{"compound": "P42/nmc ZrO2(100) on C2/c Bi2Se3O10(100)", "method": "r2SCAN+rVV10 with HSE06 band edges", "remark": "this method missed its lab check", "conduction offset (film less substrate) [eV]": 1.72}
{"compound": "double perovskite Nd2MgIrO6", "method": "r2SCAN meta-GGA", "quadrupole coupling size (Ir) [MHz]": 575, "highest NQR line (Ir) [MHz]": 289}
{"compound": "CaScPt2Ga", "space_group": "I-4m2, tetragonal", "method": "r2SCAN meta-GGA", "field gradient Vzz (Pt) [×10²¹ V/m²]": -32.5, "field gradient's asymmetry (Pt)": 0.87}
{"compound": "Ba2MnF6", "space_group": "P-3m1, trigonal", "method": "r2SCAN+SOC", "orbital moments (spins along a, Mn) [μB]": 0.002, "orbital moments (spins along [0.50 1 0.01], Mn) [μB]": 0.002}
{"compound": "Sr2PtGa10", "space_group": "I4/mmm, tetragonal", "method": "r2SCAN meta-GGA", "field gradient Vzz (Pt) [×10²¹ V/m²]": 4.04, "field gradient's asymmetry (Pt)": 0.00}
{"compound": "La3Mg4Zn4", "space_group": "Immm", "method": "r2SCAN meta-GGA", "field gradient Vzz (Mg) [×10²¹ V/m²]": -0.78, "field gradient's asymmetry (Mg)": 0.15, "quadrupole coupling size (Mg) [MHz]": 3.74, "highest NQR line (Mg) [MHz]": 1.12}
{"compound": "Cd2Ru(CN)6", "space_group": "P-31m", "system": "at 300 K", "method": "r2SCAN meta-GGA", "four phonon percent of heat carrying phonons scattering": 12, "tunnelling percent of conductivity": 10}
{"compound": "glassy antimony-tellurium (24 at.% Sb and 76 at.% Te)", "method": "r2SCAN meta-GGA", "static dielectric constant": 35.903}
{"compound": "Ni2Pt3Au", "space_group": "P4/mmm", "method": "r2SCAN+SOC", "magnetic anisotropy constant [MJ/m³]": -4.35, "magnetic anisotropy energy [meV per magnetic atom]": -1.2}
{"compound": "ZnInGaTeS3", "space_group": "P1, triclinic", "method": "r2SCAN+rVV10 and r2SCAN", "hole polaron mass [m_e]": 0.93}
{"compound": "MgIrIn4", "space_group": "Pmma", "method": "r2SCAN meta-GGA", "field gradient Vzz (Ir) [×10²¹ V/m²]": -3.66, "field gradient's asymmetry (Ir)": 0.66}
{"compound": "Ba3Sr3Sb2N2", "space_group": "P63/mmc, hexagonal", "system": "K replacing Ba, at the defect's most favorable μ limit", "method": "r2SCAN+rVV10 with HSE06 band edges", "formation energy with Fermi level at valence band top (charge 0) [eV]": 1.23, "formation energy with Fermi level at valence band top (charge -1) [eV]": 1.24}